## zinc-blende CdS (F-43m)
r2SCAN+rVV10 results
lattice thermal conductivity in its best direction at 300 K by the Boltzmann equation in r2SCAN: 12.83 W/(m K)

## monoclinic K3Ca2BiO6 (C2/m)
r²SCAN results
lattice thermal conductivity in its best direction at 300 K by the Boltzmann equation in r2SCAN: 5.13 W/(m K)

## monoclinic BeSiAsP (Cc)
r²SCAN results
lattice thermal conductivity in its best direction at 300 K by the Boltzmann equation in r2SCAN: 79.99 W/(m K)

## monoclinic MgGa2SnN4 (Pc), temperature: 300
r2SCAN+rVV10 results
lattice thermal conductivity in its best direction at 300 K by the Boltzmann equation in r2SCAN: 63.74 W/(m K)
mean lattice thermal conductivity with one isotope of each element at 300 K by the Boltzmann equation in r2SCAN: 66.35 W/(m K)
share of the heat-carrying phonons' scattering that is by four-phonon collisions at 300 K by the Boltzmann equation in r2SCAN: 2.7 %
free path beyond which half of the heat is carried at 300 K by the Boltzmann equation in r2SCAN: 429.3 nm
lattice thermal conductivity along a at 300 K by the Boltzmann equation in r2SCAN: 61.90 W/(m K)
lattice thermal conductivity along b at 300 K by the Boltzmann equation in r2SCAN: 56.17 W/(m K)

## monoclinic Cu2Ga2TeS3 (C2)
r²SCAN results
lattice thermal conductivity in its best direction at 300 K by the Boltzmann equation in r2SCAN: 8.62 W/(m K)
rise in the lattice thermal conductivity in r2SCAN at 300 K with one isotope of each element: 0.94 %

## BaCa2(AsO4)2 (R-3)
r²SCAN results
lattice thermal conductivity in its best direction at 300 K by the Boltzmann equation in r2SCAN: 2.22 W/(m K)

## rhombohedral InAsO3 (R3m)
r²SCAN results
lattice thermal conductivity in its best direction at 300 K by the Boltzmann equation in r2SCAN: 7.25 W/(m K)
rise in the lattice thermal conductivity in r2SCAN at 300 K with one isotope of each element: 0.05 %

## orthorhombic strontium orthostannate (Imma)
r²SCAN results
lattice thermal conductivity in its best direction at 300 K by the Boltzmann equation in r2SCAN: 5.63 W/(m K)

## rhombohedral tricalcium tungstate (R-3)
r²SCAN results
lattice thermal conductivity in its best direction at 300 K by the Boltzmann equation in r2SCAN: 6.73 W/(m K)

## MgZn3Te4 (I-42m)
r²SCAN results
lattice thermal conductivity in its best direction at 300 K by the Boltzmann equation in r2SCAN: 12.74 W/(m K)

## dolomite (calcium magnesium carbonate)
r²SCAN results
lattice thermal conductivity in its best direction at 300 K by the Boltzmann equation in r2SCAN: 7.63 W/(m K)

## tetragonal Li6ZnO4 (P4_2/nmc)
r²SCAN results
lattice thermal conductivity in its best direction at 300 K by the Boltzmann equation in r2SCAN: 6.22 W/(m K)

## bridgmanite (magnesium metasilicate)
r²SCAN results
lattice thermal conductivity in its best direction at 300 K by the Boltzmann equation in r2SCAN: 16.50 W/(m K)

## monoclinic Cu2CdGeTe3S (Cm)
r²SCAN results
lattice thermal conductivity in its best direction at 300 K by the Boltzmann equation in r2SCAN: 4.22 W/(m K)

## orthorhombic Cu2SiO3 (Cmc2_1)
r²SCAN results
lattice thermal conductivity in its best direction at 300 K by the Boltzmann equation in r2SCAN: 4.79 W/(m K)

## Cd2BeO3 (Cmc21)
r²SCAN results
lattice thermal conductivity in its best direction at 300 K by the Boltzmann equation in r2SCAN: 6.09 W/(m K)

## zinc telluride, temperature: 300
r2SCAN+rVV10 results
lattice thermal conductivity in its best direction at 300 K by the Boltzmann equation in r2SCAN: 20.58 W/(m K)
mean lattice thermal conductivity with one isotope of each element at 300 K by the Boltzmann equation in r2SCAN: 21.53 W/(m K)
share of the heat-carrying phonons' scattering that is by four-phonon collisions at 300 K by the Boltzmann equation in r2SCAN: 26.5 %
free path beyond which half of the heat is carried at 300 K by the Boltzmann equation in r2SCAN: 446.8 nm
lattice thermal conductivity along a at 300 K by the Boltzmann equation in r2SCAN: 20.58 W/(m K)
lattice thermal conductivity along b at 300 K by the Boltzmann equation in r2SCAN: 20.58 W/(m K)
measured: thermal conductivity = 0.18 W/(cm K) (cubic, 300 K)

## tetragonal Li2SrSiTe4 (I-42m)
r2SCAN+rVV10 results
lattice thermal conductivity in its best direction at 300 K by the Boltzmann equation in r2SCAN: 1.57 W/(m K)

## monoclinic Sr3Se2S (Cc)
r2SCAN+rVV10 results
lattice thermal conductivity in its best direction at 300 K by the Boltzmann equation in r2SCAN: 2.55 W/(m K)

## B3 magnesium telluride
r2SCAN+rVV10 results
lattice thermal conductivity in its best direction at 300 K by the Boltzmann equation in r2SCAN: 15.24 W/(m K)

## tetragonal MgCdSn2P4 (I-4)
r2SCAN+rVV10 results
lattice thermal conductivity in its best direction at 300 K by the Boltzmann equation in r2SCAN: 14.57 W/(m K)

## monoclinic Cd2Ge2As3P (C2)
r²SCAN results
lattice thermal conductivity in its best direction at 300 K by the Boltzmann equation in r2SCAN: 7.35 W/(m K)

## trigonal BaCu2GeSe4 (P3_121)
r²SCAN results
lattice thermal conductivity in its best direction at 300 K by the Boltzmann equation in r2SCAN: 1.43 W/(m K)

## orthorhombic Hg2BeTe3 (Cmc2_1)
r²SCAN results
lattice thermal conductivity in its best direction at 300 K by the Boltzmann equation in r2SCAN: 0.83 W/(m K)